Calculated properties

compound, symmetry, system, method, remark, substitution energy [eV]
trigonal Ba3SrNb2O9, #164, "Ca-on-Ba substitution (12-fold site), site fraction 1/6", WC, doubtful: it includes the strain energy of another functional's geometry, 0.94
cubic HfCo2, #227, "Zn-on-Co substitution, site fraction 1/16", PBEsol, doubtful, 0.30
tetragonal CdZnSe2, #115, "B-on-Zn substitution, site fraction 1/8", PET-OMAD-S (machine-learned potential), -, 2.36
rhombohedral CoSi2, #166, "Fe-on-Co substitution, -2.25% biaxial strain in the (111) plane, 1/8 doping", PBEsol, -, 0.62
hexagonal MnB2, #191, "Fe-on-Mn substitution, site fraction 1/8", SevenNet-l3i5 (machine-learned potential), not the ground state, 0.78
cubic WSBr, #216, "Nb-on-W substitution, site fraction 1/8", MACE-MPA-0 (machine-learned potential), -, -1.40
cubic NiRuCuAl, #216, "Ga-on-Ni substitution, site fraction 1/8", PBE, -, -0.75
rutile SnO2, -, "Si-on-Sn substitution, site fraction 1/8", PBE, doubtful: it includes the strain energy of another functional's geometry, -2.29
tetragonal SiC, #119, "B-on-C substitution, +1% biaxial strain in the (001) plane, 1/16 doping", PBE, -, 2.14
hexagonal LiO, #194, "P-on-O substitution, site fraction 1/16", revPBE+D3(BJ), doubtful: it includes the strain energy of another functional's geometry, 3.66
hexagonal WSi2, #180, "vanadium-on-W substitution, site fraction 1/9", r²SCAN, doubtful, -0.93
tetragonal NbAsO5, #129, "Mo-on-As substitution, site fraction 1/4", r²SCAN, doubtful, -1.80